Simulation summary

B3LYP run on Al2InGaO6 in #146 (remark: doubtful: it includes the strain energy of another functional's geometry) finished: ΔH_mix relative to AlInO3 (R3c) and AlGaO3 (R3c) = 15.60 meV per atom